First-principles data

Mn substituting for Cu at the metastable form of the Σ5 (310)[001] symmetric tilt grain boundary in θ-CuAl2, substituting for Cu 3.0 Å from the boundary plane, one solute atom per 0.91 nm²
functional: DFT-r2SCAN
remark: not checked against measurements
impurity segregation energy with respect to a substitutional lattice site in bulk CuAl₂ (negative if bound): -0.09 eV